[RPBE//rev-vdW-DF2] reaction cyclo[CH2CH2CH2CHCHCH]* → chd* + H* on Al-terminated RuAl(100), chd: 1,3-cyclohexadiene (remark: not checked against measurements): energy change of the surface reaction, each species adsorbed on its own = 0.17 eV
[optB88-vdW//rev-vdW-DF2] the reaction RuO(C6H6)* → Ru(C6H6)* + O* on Ru(10-15) (remark: this method puts whole depositions too far uphill; a bond is so stretched that an adsorbate may be little more than its pieces): energy change of the surface reaction, each species adsorbed on its own = -0.64 eV
[r2SCAN+rVV10//rev-vdW-DF2] reaction Mo((CH3)3CN)2(N(CH3)2)* → Mo((CH3)3CN)(N(CH3)2)* + (CH3)3CN* on Mo(111) (remark: this method puts whole depositions too far uphill): energy change of the surface reaction, each species adsorbed on its own = -0.70 eV
[rev-vdW-DF2] the reaction Cu(cod)* + O* → Cu(cyclo[CH2CH2CHCHCH2CHCHCH])* + OH* on Cu(111), cod: 1,5-cyclooctadiene (remark: this method puts whole depositions too far uphill): energy change of the surface reaction, each species adsorbed on its own = 0.30 eV
[RPBE//rev-vdW-DF2] dissociation step *CHNH₂ → *NH₂ + *CH on the (111) facet of Rh (remark: not checked against measurements): energy change of the surface reaction, each species adsorbed on its own = -0.38 eV
[RPBE//rev-vdW-DF2] reaction cyclo[CH2CH2CHCHCH]* → CpH* + H* on Si-terminated PtSi(011) (axes b < a < c) (remark: not checked against measurements): energy change of the surface reaction, each species adsorbed on its own = -0.34 eV
[rev-vdW-DF2] the reaction Al(CH3)2Cl2* + Cu* → Al(CH3)Cl2* + Cu(CH3)* on Al-terminated θ-CuAl2(001) (remark: this method puts whole depositions too far uphill; the surface itself rearranges): energy change of the surface reaction, each species adsorbed on its own = -0.03 eV
[rev-vdW-DF2] the reaction HMe-amd* → Me-amd* + H* on Ni-terminated δ-Ni2Si(100) (axes b < a < c), HMe-amd: N,N'-dimethylacetamidine, Me-amd: N,N'-dimethylacetamidinate (remark: not checked against measurements): energy change of the surface reaction, each species adsorbed on its own = 0.08 eV
[RPBE//rev-vdW-DF2] reaction AlH(iPr-amd)* → Al(iPr-amd)* + H* on Al/Co-terminated CoAl(110), iPr-amd: N,N'-diisopropylacetamidinate (remark: this method puts whole depositions too far uphill): energy change of the surface reaction, each species adsorbed on its own = -0.04 eV
[optB88-vdW//rev-vdW-DF2] the reaction MoO(NH)Cl3* → MoOCl3* + NH* on Mo/N-terminated β-Mo2N(001) (remark: this method puts whole depositions too far uphill): energy change of the surface reaction, each species adsorbed on its own = -0.70 eV
[optB88-vdW//rev-vdW-DF2] surface step CH₃CH* + O* → CH₂CH* + OH* on the (111) face of nickel (remark: not checked against measurements): energy change of the surface reaction, each species adsorbed on its own = 0.18 eV
[RPBE//rev-vdW-DF2] reaction Ti(N(CH3)2)2(C2H5)Cl* → Ti(N(CH3)2)2(C2H4)Cl* + H* on Al-terminated γ-TiAl(110) (remark: this method puts whole depositions too far uphill): energy change of the surface reaction, each species adsorbed on its own = 0.20 eV